DFT results

HSE06 run on ordered Mg0.4Zn0.3Cd0.3Se0.8Te0.2 (#8) (remark: doubtful: it includes the strain energy of another functional's geometry) finished: E_mix (ref. Mg2Zn3Se4Te and Mg2Cd3Se4Te, both R3m) = 1.264 meV per atom